Computed values

Formula, Space group, Functional, Remark, Result
C9H6N3O7Tb, "P-1, triclinic", HSE, 4f levels left out, calculated smallest direct gap 3.27 eV
MgIn2Ga9, "P4/mmm, tetragonal", r²SCAN, -, Drude plasma frequency 8.31 eV; RMS Fermi velocity 11.4 ×10⁵ m/s; ρλ 8.54 ×10⁻¹⁶ Ω m²; minimum plasma energy ħω_p 7.01 eV; highest plasma frequency ωp in any direction 8.88 eV; ρλ along the most favorable axis 7.61 ×10⁻¹⁶ Ω m²
Y3CoGa3Sn2, "P-62m, hexagonal", r²SCAN, -, elastic stiffness C11 105 GPa; elastic stiffness C12 51.4 GPa; elastic stiffness C13 43.6 GPa; elastic stiffness C33 156 GPa; elastic stiffness C44 65.8 GPa
Li3Y3USe8, "R-3m, rhombohedral", r2SCAN+rVV10 shifted to the HSE06 gap, -, calculated absorption onset relative to the band gap 0.04 eV; direct optical absorption onset E_onset at 10 μm⁻¹ 3.69 eV; direct optical absorption coefficient α at λ = 589 nm 0.00 per μm; photovoltaic efficiency limit of a 0.5 μm film from direct optical transitions 13.7 %
KYMgBr6, "P-31c, trigonal", HSE, -, calculated band gap Eg 5.51 eV
12R-PbI2, -, r2SCAN+rVV10, -, elastic stiffness C11 26.5 GPa; elastic stiffness C12 10.2 GPa; elastic stiffness C13 9.3 GPa; elastic stiffness C33 19.4 GPa; elastic stiffness C44 6.3 GPa; elastic stiffness C14 -1.8 GPa
Tl3Fe2PaO6, P-3m1, r2SCAN+U, -, electric field gradient Vzz at Fe 6.77 ×10²¹ V/m²; Fe quadrupolar asymmetry parameter ηQ 0.00; electric field gradient Vzz at O 1.52 ×10²¹ V/m²; O quadrupolar asymmetry parameter ηQ 0.05; magnitude of the O quadrupole coupling constant 0.942 MHz; highest O NQR frequency 0.282 MHz
K3Y3ZrS8, "R-3m, rhombohedral", r2SCAN+rVV10, -, ab-plane effective electron mass 0.63 m_0; electron effective mass along c 1.6 m_0
RbKTeO3, "P321, trigonal", r2SCAN with spin–orbit coupling, -, Eg (r2SCAN+SOC) 3.88 eV
Sr2ZnO2BrCl, I4mm, r2SCAN with spin–orbit coupling, -, SOC-induced valence-band spin splitting 0.00 meV; spin splitting of the conduction band 0.00 meV
Fe4Sb3, C2/m, r²SCAN, -, mean atoms-in-molecules (AIM) charge on Fe 0.20 e; mean atoms-in-molecules (AIM) charge on Sb -0.27 e
BaSrCaBr6, "P-31c, trigonal", r2SCAN+rVV10, -, E_f -2.37 eV atom⁻¹